DFT results

r2SCAN with HSE06's shift run on a-Ge₀.₄₉Sb₀.₀₇Te₀.₃₁S₀.₁₃ (remark: a learned potential made the glass; this method failed a lab check: Tauc gap, between like materials) finished: calculated Tauc gap energy E_T = 0.406 eV
r2SCAN with HSE06's shift run on amorphous B42C41Si10H7 at 2.721 g/cm³ (remark: a learned potential made the glass; this method failed a lab check: refractive index) finished: optical constant n at 633 nm = 2.977
r²SCAN run on a-W₀.₅₃Ta₀.₀₅B₀.₃₇N₀.₀₅ (remark: a learned potential made the glass) finished: ρ = 15.26 g cm⁻³, mean coordination number (MCN) = 10.8, average distance between bonded atoms = 2.564 Å, ΔE_f = -0.0135 eV/atom
r2SCAN with HSE06's shift run on a-Si₀.₅₉La₀.₃₅B₀.₀₆O₁.₇₉₅ (remark: a learned potential made the glass) finished: optical constant n at 633 nm = 1.708
r2SCAN with HSE06's shift run on amorphous Ge27Te73 (remark: a learned potential made the glass; this method failed a lab check: Tauc gap, between like materials) finished: calculated Tauc gap energy E_T = 0.617 eV
r2SCAN+rVV10 run on a-Ge₀.₅Se₀.₃₆S₀.₁₄ (remark: a learned potential made the glass) finished: ρ = 4.528 g cm⁻³, elastic modulus = 31.9 GPa, mean coordination number (MCN) = 3.00, average distance between bonded atoms = 2.454 Å, ΔE_f = -0.130 eV/atom
r²SCAN run on amorphous Fe62Co20B13Ta5 (remark: a learned potential made the glass) finished: ρ = 8.440 g cm⁻³, mean coordination number (MCN) = 12.5, average distance between bonded atoms = 2.522 Å, ΔE_f = 0.0404 eV/atom
r2SCAN with HSE06's shift run on a-Ta₀.₅Ti₀.₃Nb₀.₂O₂.₃₅ (remark: a learned potential made the glass) finished: calculated Tauc gap energy E_T = 4.34 eV, optical constant n at 633 nm = 2.153
r2SCAN with HSE06's shift run on a-Ge₀.₀₅Te₀.₄₂Se₀.₅₃ (remark: a learned potential made the glass) finished: optical constant n at 1550 nm = 4.121
r²SCAN run on a-SiCaOxNy (Si:Ca = 94:6, O:N = 6:94) (remark: a learned potential made the glass) finished: static dielectric constant ε_0 = 8.80
r2SCAN with HSE06's shift run on a-Ga₀.₃Ge₀.₁₅Se₀.₅₅ (remark: a learned potential made the glass; this method failed a lab check: Tauc gap, between like materials) finished: calculated Tauc gap energy E_T = 1.45 eV
r2SCAN+D3 run on a-Ge₀.₂₁Te₀.₁₉₈Se₀.₅₉₂ (remark: a learned potential made the glass) finished: formation energy E_f = -0.0892 eV/atom